Computed values

compound	symmetry	case	theory	remark	result
InAlN2	R-3m	biaxially strained by +1.6% in the (11-20) plane	PBEsol	-	energy relative to the unstrained cell 7.194 meV/atom; mean in-plane stress, positive in tension 7.042 GPa
TiSnS4	P-3m1	biaxially strained by +0.75% in the (0001) plane	rev-vdW-DF2	-	energy relative to the unstrained cell 1.072 meV/atom; mean in-plane stress, positive in tension 1.144 GPa
Sb2Se2Te	R3m	-3% uniaxial strain parallel to [0001]	PET-OMat-S+D3(BJ) (machine-learned potential)	-	energy relative to the unstrained cell 2.087 meV/atom; uniaxial stress, positive in tension -0.684 GPa
In2S	Cmcm	-3% biaxial strain in the (001) plane	HSE06	doubtful	energy relative to the unstrained cell 19.08 meV/atom
Cu2HgBrCl2I	P1	+1.6% biaxial strain in the (001) plane	r2SCAN	-	energy relative to the unstrained cell 0.836 meV/atom; mean in-plane stress, positive in tension 0.299 GPa
BaB2GeO6	R-3	-1.5% uniaxial strain along [0001]	MACE-MPA-0 (machine-learned potential)	-	energy relative to the unstrained cell 0.576 meV/atom; uniaxial stress, positive in tension -1.009 GPa
CsCl-type RuSi	Pm-3m	-1.2% uniaxial strain along [111]	PET-OMAD-S (machine-learned potential)	-	energy relative to the unstrained cell 1.442 meV/atom; uniaxial stress, positive in tension -3.199 GPa
InGaBP3	P3m1	biaxially strained by +0.5% in the (0001) plane	MACE-MPA-0 (machine-learned potential)	-	energy relative to the unstrained cell 0.363 meV/atom; mean in-plane stress, positive in tension 0.609 GPa
beta1-Cu3Al	Fm-3m	-1% uniaxial strain along [001]	r2SCAN	doubtful: the k-mesh, or the interpolation on it, may be too coarse	energy relative to the unstrained cell 0.183 meV/atom; uniaxial stress, positive in tension -0.375 GPa
RaMgPH	P3m1	biaxially strained by +1% in the (0001) plane	r²SCAN+D3(BJ)	-	energy relative to the unstrained cell 1.582 meV/atom; mean in-plane stress, positive in tension 1.120 GPa
Mg2Pb2SnS5	R3m	+2.4% strain along [0001], no Poisson relaxation	r2SCAN	-	energy relative to the unstrained cell 4.507 meV/atom; uniaxial stress, positive in tension 2.627 GPa
InGaZnO4	R3m	biaxially strained by -3% in the (0001) plane	SevenNet-0 (machine-learned potential)	-	energy relative to the unstrained cell 18.11 meV/atom; mean in-plane stress, positive in tension -8.348 GPa
Cd4Zn2SeS3Te2	C2	-4.5% equibiaxial strain in (001), other strain components zero	PBEsol	-	energy relative to the unstrained cell 43.67 meV/atom; mean in-plane stress, positive in tension -6.580 GPa
MgAl2Se4	I-42m	+3% equibiaxial strain in (001), other strain components zero	PBEsol	-	energy relative to the unstrained cell 13.46 meV/atom; mean in-plane stress, positive in tension 2.712 GPa
MnPb2	I4/mcm	applied [110]–[001] shear of +3%	MACE-MPA-0 (machine-learned potential)	-	energy relative to the unstrained cell 1.031 meV/atom; shear stress 0.452 GPa
ScGaN2	R-3m	+1% uniaxial strain parallel to [0001]	r2SCAN	-	energy relative to the unstrained cell 1.302 meV/atom; uniaxial stress, positive in tension 4.124 GPa